compound, symmetry, case, functional, remark, result
cubic TiV2O4 (titanium vanadium oxide), "Fd-3m, #227", transition: Néel, HSE06 fit to orders, -, paramagnetic Curie temperature θ_p by energy-mapping analysis with HSE06 -1301 K
rhombohedral Ra2NF, "R-3m, #166", -, HSE06, -, theoretical E_g (direct) 1.81 eV
LiAlSe2, I-42d, -, the RPA on formation and cohesion (on r²SCAN's orbitals), -, atomisation energy per atom within the random phase approximation (RPA) 3.67 eV/atom; RPA formation energy -1.322 eV/atom
orthorhombic LaRhGe2 (lanthanum rhodium germanide), "Cmcm, #63", -, r2SCAN, -, cell volume per atom 20.7 A^3/atom
chalcopyrite silver indium disulfide, -, -, derived from DFT (r²SCAN), -, r2SCAN mean-field band gap underlying one-shot GW 0.86 eV
orthorhombic Sr2Ni3Si2 (strontium nickel silicide), "Pmma, #51", -, r2SCAN, -, enthalpy of formation -0.46 eV/atom
monoclinic ScV2O6 (scandium vanadium oxide), "Cm, #8", element: V, PBEsol+U+V (U and V by linear response), -, maximum local magnetic moment (PBEsol+U+V) 0.71 μB
orthorhombic ordered Ga0.75Al0.25N(0 1 0) surface, "Pmn21, #31", -, r2SCAN, -, E_vac − E_VBM 5.91 eV
rhombohedral ordered Mg0.8Hg0.2S, "R3m, #160", -, r2SCAN, the crystal is unstable, decomposition energy for release of solid S 0.10 eV per S atom
orthorhombic Co3Al2B2 (cobalt aluminum boride), "Cmmm, #65", -, r2SCAN, -, ρ_calc 6.20 g/cm³; E_compound − E_competing phases 46 meV per atom; E_coh 5.16 eV/atom; D(E_F) 0.29 per eV per atom
gamma-FeO(OH), Cmc21, -, derived from the RPA on the spins' coupling (on r²SCAN+U's orbitals), -, RPA energy of the ferromagnetic state relative to the most stable antiparallel order 94 meV per magnetic atom
orthorhombic Ca-Mg-Pd compound Ca2MgPd2, "Immm, #71", -, r2SCAN, -, magnetization M 0.00 Bohr magnetons per atom